Computed values

DFT (PBEsol) gives the B step (close-packed, with a triangular microfacet) on the N-ended (111) surface of TiN (Fm-3m) (unreconstructed, one layer high) (remark: the same calculation in r2SCAN+rVV10 missed its lab check; may include a rearrangement that the flat terrace's cell can't make; the unreconstructed terrace may be unstable against steps) a line energy of an isolated step (extrapolated from terraces 6.0 to 13.8 Å wide) of -258.1 meV/Å.

r2SCAN+rVV10 predicts that the reaction SiCl4(g) → SiCl3* + Cl* (dissociative adsorption) at the two atoms of one dimer (bare Si and bare Si) on otherwise H-saturated 3C-SiC(001)-2×1 slab (lateral cell area of 1.52 nm²) (remark: not checked against measurements) has an adsorption energy prior to reaction, negative for binding of -0.42 eV and an energy of the product relative to the separated reactants of -2.87 eV.

DFT (r2SCAN) predicts that a free-standing (010) slab, 0.99 nm thick, of orthorhombic zirconium disilicide (Cmcm) (atomic layers: 6, termination: Si on Zr (both surfaces), as-cut outer layer spacing: 2.14 Å) (remark: this method missed its lab check on elements' work functions) has a work function Φ of 5.40 eV.

DFT (PBEsol) predicts that the band of the N-H stretch of hydrogen-bonded NH2 bonded to Hf and Si (the lower in wavenumber of 2 such; one mode per cell) at the reacting site after the step N-HfCl(NH2)2* + NH3 → N-Hf(NH2)3* + HCl (earlier: HfCl4 binds at N-H and loses Cl as HCl, then NH3 replaces the grafted group's Cl with NH2, releasing HCl (twice)) on β-Si3N4(0001) with 6.0 NH2/nm² and 6.0 NH/nm² (A_cell = 1.5 nm²) (remark: such values missed their lab check in r2SCAN+rVV10; the product may have lower forms) has a vibrational frequency in the harmonic approximation of 3089 cm-1.

HSE06//r2SCAN+rVV10 gives α-quartz SiO2(10-10) with 7.6 vicinal silanols per nm², after adsorbing 0.8 HF per nm² (A = 1.31 nm² per surface cell) a highest occupied state of the slab's upper half relative to the vacuum level of -9.28 eV and a local LUMO energy in the slab's upper half (vacuum level as zero) of -1.43 eV.

r2SCAN+rVV10 gives the etch step PF3(g) → F (on 1 Sn) + PF2 (on 1 O and 1 Sn) (PF3 breaking its P-F bond) on clean (110) face of SnO2 in the tetragonal rutile structure (1.29 nm² slab model) (remark: sensitive to the slab's thickness; so low a frequency is only rough) a lower limit on the imaginary-mode frequency ν_i at the saddle point of 172 cm-1.

ωB97M-V/SMD//B3LYP-D4 predicts that the Mo–O bond-breaking reaction with two HF in aqueous etching of MoO3, modeled by the MoO2(OH)-OMoO2OH cluster (3 additional explicit water molecules, 1 M preassociated etchant, incoming ligand binds to the metal first) (remark: this method missed its lab check; includes the metal's uptake of water; the metal may hold too few waters; forms with a further bridge, which can be much lower, were left out) has an electronic energy of the reactant complex relative to the isolated reactants of -75.4 kJ/mol, an electronic energy of the Mo–F bond-forming first transition state with respect to the separated reactants of -59.8 kJ/mol, an electronic energy of intermediate I1 (bond retained, non-aqua ligand newly attached to the metal) measured from the separated-reactant limit of -96.8 kJ/mol and an E_elec(TS3, Mo–O cleavage) − ΣE_elec(isolated reactants) of -82.9 kJ/mol.

ωB97M-V/C-PCM//B3LYP-D4 gives the aqueous cleavage of the Ta-O bond of TaO(OH)2-OTaO(OH)2 (a cluster model of Ta2O5) by OH⁻ (3 further explicit waters, etchant at 1 mol/L, hydrolysis) (remark: this method missed its lab check; the change with temperature is unreliable; the metal has fewer neighbors than in many solids, so may react far more easily than its film; the metal may hold too few waters; ωB97M-V's barriers on metals are below measured ones; forms with a further bridge, which can be much lower, were left out) a log10 k (Eyring, per bond, k in s⁻¹, 80 °C, 1 M etchant) of 4.4.

TASK on r2SCAN+rVV10 geometries predicts that a shorted wurtzite-Al0.67Sc0.33N (0001) capacitor with Mo(110) as the lower and Al(111) as the upper electrode (8 cation planes thick, ordered alloy with zigzag chains of the rarer cation, bcc Mo and fcc Al strained to fit the film, abrupt single-domain model, polarized away from the top interface) (remark: not checked against measurements; an electrode reconstructed) has an out-of-plane electric field in the film (negative when opposite to the polarization) of 2.8 MV/cm.

DFT (r2SCAN) gives an In atom (bonded to 5 O; to 6 O without the defect; 3.31 Å from the defect) at interstitial H (charge -1; as a hydroxyl; nearest metals Ga at 2.3 Å, Ga at 2.4 Å, Ga at 2.6 Å, Ga at 3.0 Å and In at 3.3 Å) in amorphous indium gallium oxide with an atomic In:Ga ratio of 1:2 (remark: not checked against measurements; a learned potential made the glass; metals trap two of the electrons, and in HSE06 such forms are almost never as stable as charge +1; without the cell's charged background, about 0.2 eV higher per unit of positive charge; with the core hole its sign may differ) an initial-state In 1s binding energy relative to the average for indium in the defect-free film of 0.35 eV and an In 1s binding energy shift without final-state effects, relative to the same atom in the absence of the defect of -0.02 eV.

DFT (r2SCAN) gives a free-standing (001) slab, 1.79 nm thick, of orthorhombic platinum silicide (Pnma) (atomic layers: 24, termination: Si on Pt (both surfaces), as-cut outer layer spacing: 0.66 Å) (remark: not checked against measurements) a formation energy per atom relative to the parent bulk crystal at 0 K of 0.167 eV per atom and an excess energy per unit nominal surface area at 0 K of 1.58 J/m².

PBE0-D3(BJ)/SMD//B3LYP-D4 gives Ge–O bond cleavage in Ge(OH)F2-OSiH3, a cluster model of oxidized SiGe, via acidic hydrolysis with H3O⁺ in aqueous solution (associative attack at 1 molar etchant, with 3 more water molecules included explicitly) (remark: this method missed its lab check; the change with temperature is unreliable; probably too high, as the hydronium must stay beside the bond) a log10 k (Eyring, per bond, k in s⁻¹, 80 °C, 1 M etchant) of 3.9 and a log10 k (Eyring, per bond, k in s⁻¹, 160 °C, 1 M etchant) of 3.6.

hybrid DFT (HSE06) gives interstitial H near the interface of nitrided SiO2 on the polar faces of 4H-SiC (0.2 Å into the amorphous SiO2 from interface 2, the C face, (000-1), of 4H-SiC against nitrided SiO2, bonded to 1 N at charge +1, bonded to 1 C at charge -1) (remark: one site in one model; shallow levels aren't counted; includes a wider rearrangement of the stack; its rebonding leaves an atom further out short of a bond) a most stable defect charge state at the valence-band edge of 4H-SiC of 1 e and an equilibrium charge state at E_F = E_C in 4H-SiC of -1 e.

r2SCAN on HSE06 geometries gives the complex formed by an Al vacancy and a Zn dopant on an Al site (V_Al–Zn_Al) in α-aluminium oxide (R-3c) (charge -2, spin 1, about C1 symmetry, nucleus: O with 3 Al at 1.82 to 2.01 Å and 1 Zn at 2.15 Å, 4.92 Å from the atom with the most spin) a ¹⁷O quadrupole coupling constant of 2.34 MHz and an integrated spin magnetization in the atom's Voronoi volume of 0.126 electrons.

ωB97M-V//ωB97X-D3(BJ) predicts that the gas-phase ion-pair formation e⁻ + Cu(nacnac)(SMe2) → Cu(SMe2)⁻ (as loosely held pieces) + nacnac⁺ (rearranged) + e⁻ (nacnac: N,N'-dimethyl-2,4-pentanediiminato) (remark: not checked against measurements; a ground state's spin is unsure) has a minimum energy thermochemically required for the reaction at 0 K of 7.50 eV.

LAK with a full core hole on r2SCAN geometries gives an O atom (neighbours Ga at 1.82 Å (which has 4 O), Zn at 1.92 Å (4 O), Zn at 1.93 Å (4 O); 2.99 Å from the defect) at an O vacancy (charge 0; the missing O was bonded to 4 Zn; nearest metals Zn at 1.5 Å, Zn at 1.5 Å, Zn at 1.8 Å, Ga at 2.9 Å and Zn at 3.0 Å) in amorphous Ga-Zn oxide (Ga:Zn = 1:2) (remark: such values missed their lab check; a learned potential made the glass) an O K-edge absorption onset shift relative to the same atom without the defect of -0.45 eV and an O K-edge absorption centroid shift relative to the same atom without the defect of 0.08 eV.